Calculated properties

crystal; symmetry; case; theory; remark; result
Zn2SSe; P3m1; -1.2% isotropic strain within the (0001) plane; PBEsol; -; mean atomic volume 20.4 Å3/atom
Al2AsSb; R3m; [0001]–[1-100] shear strain: +2.4%; PBEsol; -; minimum optical phonon frequency ω_min at the Γ point (imaginary modes negative) 55.68 cm⁻¹
WTiO4; Pnc2; -2.4% uniaxial strain along [100]; PET-OMAD-S (machine-learned potential); -; "energy relative to the unstrained structure 4.730 meV/atom; uniaxial normal stress (compression negative) -5.880 GPa"
Al2NP; P3m1; -; PW91; "doubtful: the k-mesh, or the interpolation on it, may be too coarse; without LO-TO splitting"; maximum zone-center phonon frequency (no LO-TO splitting) 630 cm⁻¹
TlHF2; P4/mmm; at the lattice parameters of InHF2; PBE; -; "nearest-neighbor distance averaged over all atoms 1.994 angstrom; mean Tl-site bond distance (CN = 2) 1.852 angstrom"
SnAl2GeO6; R3; +2.4% isotropic strain within the (0001) plane; PBEsol; doubtful; hole effective mass (harmonic mean over directions) 1.624 m₀
BiSb3Se6; R3m; -1.5% isotropic strain within the (0001) plane; PET-OMat-S+D3(BJ) (machine-learned potential); -; mean atomic volume 26.6 Å3/atom
Nb3WO8; Cmmm; -0.75% isotropic strain within the (100) plane; r2SCAN; -; mean atomic volume 11.5 Å3/atom
CdMnSSe; P3m1; ferromagnetic; HSE06; -; computed E_gap 1.42 eV
3R-CuRhO2; -; +1.5% isotropic strain within the (0001) plane; PBEsol; -; "energy relative to the unstrained structure 3.096 meV/atom; average of the two in-plane principal stresses (tension taken as positive) 3.107 GPa"
cubic Laves phase ZrZn2; -; -; PBE; -; average DOS within approximately ±0.2 eV of the Fermi level 1.272 states/eV per atom
SnGe; F-43m; -; PBE; -; bulk modulus B 44 GPa